DFT results

monoclinic Li2GeSe3 (Cc, monoclinic) by DFT (r2SCAN) → crystal density 3.776 g/cc, avg. NN distance rNN 2.395 angstrom, a-axis lattice constant 6.919 angstrom, cell parameter along the b axis 12.55 angstrom, c lattice constant 6.774 angstrom, lattice parameter β (conventional cell) 104.7 deg
tetragonal Au5Ag3Ti4 (I4mm, tetragonal), I4mm order with 40% unlike pairs by DFT (r2SCAN) → crystal density 12.02 g/cc, avg. NN distance rNN 2.795 angstrom, a-axis lattice constant 4.321 angstrom, c lattice constant 22.20 angstrom
monoclinic Bi4SeSTe4 (C2/m, monoclinic), C2/m order with 100% unlike pairs by HSE06+D3 → crystal density 7.458 g/cc, avg. NN distance rNN 2.909 angstrom, a-axis lattice constant 14.77 angstrom, cell parameter along the b axis 8.553 angstrom, c lattice constant 11.50 angstrom, lattice parameter β (conventional cell) 116.7 deg
orthorhombic GaCd2AgO4 (Ama2, orthorhombic) by DFT (r2SCAN) → crystal density 6.443 g/cc, avg. NN distance rNN 1.993 angstrom, a-axis lattice constant 6.928 angstrom, cell parameter along the b axis 6.834 angstrom, c lattice constant 10.16 angstrom
tetragonal VRb2Br5 (I4mm, tetragonal) by DFT (r2SCAN) → crystal density 3.526 g/cc, avg. NN distance rNN 2.756 angstrom, a-axis lattice constant 7.860 angstrom, c lattice constant 9.474 angstrom, average nearest-neighbor distance at the 5-coordinate V site 2.484 angstrom
monoclinic Al3InN3Sb (Cm, monoclinic) by DFT (PBEsol) → crystal density 4.757 g/cc, avg. NN distance rNN 2.027 angstrom, a-axis lattice constant 12.56 angstrom, cell parameter along the b axis 3.112 angstrom, c lattice constant 8.529 angstrom, lattice parameter β (conventional cell) 131.2 deg
BaCa2CuSi2O8 (P-3m1) by DFT (r2SCAN) → crystal density 4.436 g/cc, avg. NN distance rNN 1.824 angstrom, a-axis lattice constant 5.445 angstrom, c lattice constant 6.784 angstrom, average nearest-neighbor distance at the 6-coordinate Cu site 2.053 angstrom
Ni2CoCuIn2 (P3m1) by DFT (PBEsol) → crystal density 9.644 g/cc, avg. NN distance rNN 2.546 angstrom, a-axis lattice constant 4.231 angstrom, c lattice constant 5.216 angstrom, average nearest-neighbor distance at the 14-coordinate Co site 2.761 angstrom
orthorhombic VW3N4 (Fmm2, orthorhombic) by DFT (r2SCAN) → crystal density 13.87 g/cc, avg. NN distance rNN 2.140 angstrom, a-axis lattice constant 5.681 angstrom, cell parameter along the b axis 11.28 angstrom, c lattice constant 9.845 angstrom, average nearest-neighbor distance at the 6-coordinate V site 2.152 angstrom
MoAs (Cmcm) by DFT (r2SCAN) → crystal density 8.958 g/cc, avg. NN distance rNN 2.568 angstrom, a-axis lattice constant 3.279 angstrom, cell parameter along the b axis 9.006 angstrom, c lattice constant 12.87 angstrom, average first-shell bond length around the Mo site 2.607 angstrom
Mg2TaN3 (Cmce) by DFT (r2SCAN) → crystal density 5.946 g/cc, avg. NN distance rNN 1.961 angstrom, a-axis lattice constant 5.737 angstrom, cell parameter along the b axis 10.69 angstrom, c lattice constant 9.895 angstrom, average nearest-neighbor distance at the 4-coordinate Ta site 1.952 angstrom
Co8Ag (I4/mmm) by DFT (PBEsol) → crystal density 9.645 g/cc, avg. NN distance rNN 2.376 angstrom, a-axis lattice constant 7.515 angstrom, c lattice constant 3.532 angstrom, average nearest-neighbor distance at the 12-coordinate Co site 2.495 angstrom
monoclinic HfSbO4 (C2/m, monoclinic) by r2SCAN+D3(BJ) → crystal density 7.239 g/cc, avg. NN distance rNN 2.108 angstrom, a-axis lattice constant 10.64 angstrom, cell parameter along the b axis 3.259 angstrom, c lattice constant 5.667 angstrom, lattice parameter β (conventional cell) 121.8 deg
monoclinic Sc3Te2S2 (C2/m, monoclinic) by DFT (PBEsol) → crystal density 4.512 g/cc, avg. NN distance rNN 2.638 angstrom, a-axis lattice constant 13.81 angstrom, cell parameter along the b axis 3.904 angstrom, c lattice constant 6.586 angstrom, lattice parameter β (conventional cell) 109.7 deg
tetragonal Cr4N3 (I4/mmm, tetragonal) by DFT (r2SCAN) → crystal density 5.955 g/cc, avg. NN distance rNN 2.047 angstrom, a-axis lattice constant 4.129 angstrom, c lattice constant 8.177 angstrom, average first-shell bond length around the Cr site 2.059 angstrom
tetragonal zinc selenate (I4_1/a, tetragonal), +1.5% uniaxial strain along [100] by r2SCAN+D3(BJ) → crystal density 5.095 g/cc, avg. NN distance rNN 1.719 angstrom, shortest bond length from Zn to its first coordination sphere 2.008 angstrom, d_max from Zn to its first coordination shell 2.021 angstrom